PET-OMat-S (machine-learned potential) gives SnSi2Ge3 in Imm2 a formation energy per atom of 0.1 eV per atom.